Computed values

GaSe doped to 10^18 cm⁻³ with cadmium and grown at 800 °C with the anion chemical potential a fraction 0.6 of the way from the anion-poor to the anion-rich limit; VASP (PBEsol); log10 of the hole concentration in cm⁻³ 17.72; acceptor transition level relative to the VBM 0.0635 eV; log₁₀ of the solubility C_sol in cm⁻³ 18.82; μ − μ_sat -0.230 eV
NbICl in F-43m; HSE06+D3; volume per atom 23.4 Å³/atom
LuGaGeO5 in Pbam, orthorhombic; HSE06; calculated VBM–CBM gap 5.13 eV
EuZnAsF in P4/nmm; a learned potential, on slabs that it relaxed and DFT didn't; ⟨γ⟩_Wulff (MLIP-relaxed slabs, not DFT-relaxed) 0.67 J/m2; Wulff area fraction of the main facet family from slabs relaxed with a machine-learning potential but not with DFT 94 %; equilibrium morphology flatness from MLFF-optimised slabs without DFT re-optimisation 1.25; equilibrium crystal shape (ECS) elongation from MLFF-relaxed slabs without DFT relaxation 1; Wulff particle sphericity Ψ (surface slabs relaxed by a machine-learning force field, not DFT) 0.86
NaNi3O6 in C2/m, monoclinic, element: Ni; PBEsol+U+V; mean linear-response U 9.77 eV; average metal–ligand intersite Hubbard V from linear response 1.36 eV; d character of the VBM (PBEsol+U+V) 13 %
Th2N2S in P-3m1; r2SCAN; bulk modulus B_0 130 GPa
HoZrN2 in R-3m, rhombohedral; r2SCAN (remark: 4f moments left out); total magnetic moment per atom 0.00 μ_B/atom
NV⁻ center in 3C-SiC with three Sn atoms at back sites under (−0.3, −0.3, −2)% strain; VASP (PBE); axial zero-field splitting 1540 MHz; ¹³C Fermi contact term at C1 64.9 MHz; dipolar part b of the ¹³C hyperfine tensor at C1 20.8 MHz
PbCuI3 in P3m1; HSE06; calculated VBM–CBM gap 2.11 eV
HfO2: monoclinic HfO2 with 2 Al and 2 H added, and 2 Hf and 1 O removed, in charge state +2, structure 42f2a7; r2SCAN; energy relative to the starting structure 0.05 eV
ThSnCl6 in P-6, hexagonal, gap: HSE06; the Bethe-Salpeter equation (on r²SCAN's bands); BSE binding energy of the lowest singlet exciton 0.529 eV; energy offset ΔE of the lowest optically bright exciton from the lowest singlet state 100 meV; energy difference ΔE between the first non-dark singlet state and the lowest singlet state 100 meV; energy of the lowest singlet exciton relative to the lowest triplet 24.2 meV
three-coordinated O vacancy next to the Sn dopant in ZrO2 (Δμ(O) = −3 eV); VASP (PBEsol, Makov-Payne); adiabatic detrapping energy of the first captured electron 1.30 eV; photoionization energy of the first trapped electron 2.61 eV; binding energy E_bind 0.368 eV